First-principles data

Task: estimate the r2SCAN meta-GGA result for Pt4RhZn5 [P4/mmm].
Answer: states at Fermi level with spin-orbit coupling 0.29 per eV per atom and cohesive energy with spin-orbit coupling 3.87 eV/atom